{"formula": "Si₂Se₃", "sg": "P1", "xc": "r2SCAN+rVV10", "computed least direct gap [eV]": 2.74}
{"formula": "vanadium tungsten silicide (VWSi₂)", "sg": "Cmme", "xc": "r2SCAN", "volume [Å³ per atom]": 13}
{"formula": "Mn-Co-Al compound MnCoAl₂", "sg": "Cmcm", "xc": "r2SCAN", "volume [Å³ per atom]": 13}
{"formula": "ErH₆B", "sg": "Pban", "xc": "r2SCAN+rVV10", "formation energy [eV per atom]": -0.4}
{"formula": "orthorhombic CoSe₂", "case": "double counting: fixed, kelvin: 600", "xc": "r2SCAN+DMFT at 600 K with a fixed double counting", "magnetic ions' share of the states at the poorer edge of the gap by DMFT, taken as 0 if there is no gap or a wide band sets it [%]": 0.00}
{"formula": "manganese aluminum germanide (Mn₂AlGe)", "sg": "P4/mmm", "xc": "r2SCAN", "largest atomic moment [μB]": 3.56, "magnetisation [T]": 0.00, "size of the spin polarisation at Fermi level [%]": 0.00, "lead of parallel spins over the best other order [meV per magnetic atom]": -120}
{"formula": "strontium vanadium oxide (Sr₃VO₅)", "sg": "P4/nmm", "xc": "r2SCAN+U", "density [g/cm³]": 5.14, "energy above competing phases [meV/atom]": 7, "states at Fermi level [per eV per atom]": 0.09}
{"formula": "chalcopyrite BeCN₂", "xc": "r2SCAN", "bulk modulus [GPa]": 332}
{"formula": "vanadium molybdenum silicide (VMo₂Si₂)", "sg": "P4/mbm", "xc": "r2SCAN", "shear modulus [GPa]": 115, "Young's modulus [GPa]": 292}
{"formula": "iron copper germanide (Fe₂CuGe)", "sg": "P4/mmm", "xc": "r2SCAN", "remark": "the magnetic order is undecided", "largest atomic moment [μB]": 2.78, "magnetisation [T]": 1.23, "size of the spin polarisation at Fermi level [%]": 9, "lead of parallel spins over the best other order [meV per magnetic atom]": 0.0}
{"formula": "MgCu₂GeSe₄", "sg": "I4̄", "case": "light: sun, lifetime: 1, gap: HSE06, bands: semilocal", "xc": "AMSET (on r2SCAN's bands)", "mobility of electrons in the cell [cm²/(V s)]": 1437.5, "mobility of holes in the cell [cm²/(V s)]": 72.8}
{"formula": "manganese iron hafnium nitride (MnFeHfN₃)", "sg": "R3m", "xc": "r2SCAN", "volume [Å³ per atom]": 12}
{"formula": "CdAlGeAs3", "sg": "C2", "xc": "r2SCAN+rVV10", "density [g/cm³]": 5.00, "cohesive energy [eV/atom]": 3.34}
{"formula": "La-Hf-Mo compound LaHf₄Mo₂", "sg": "P4/nmm", "xc": "r2SCAN", "formation energy [eV per atom]": 0.1}
{"formula": "Nb-Mn compound NbMn", "sg": "Pm3̄m", "case": "double counting: fixed, bands: r2scan, kelvin: 600", "xc": "r2SCAN+DMFT at 600 K with a fixed double counting, paramagnetic", "paramagnet's gap by DMFT [eV]": 0.0, "mass enhancement by DMFT": 1.16, "electronic heat capacity coefficient γ by DMFT, per formula unit [mJ/(mol K²)]": 1.7, "paramagnet's largest lasting local moment along one axis by DMFT [μB]": 0.07, "largest instantaneous local moment along one axis by DMFT [μB]": 1.72}
{"formula": "LiMgSc5V2N8", "sg": "P3m1", "xc": "PBEsol", "shear modulus [GPa]": 148, "Young's modulus [GPa]": 356}